LiCu3AgZn4 (Imm2); SevenNet-0 (machine-learned potential); Voigt–Reuss–Hill shear modulus: 12.98 GPa; Young's modulus (Voigt–Reuss–Hill average): 36.87 GPa; maximum zone-centre vibrational frequency of the computational cell: 314.3 cm-1; alloy formation enthalpy from the I4/mmm parent compounds LiAg4Zn4 and LiCu4Zn4: 15.48 meV per atom; Voigt-Reuss-Hill Poisson ratio ν_VRH: 0.420; longitudinal sound velocity vl (polycrystalline): 3.529 km s⁻¹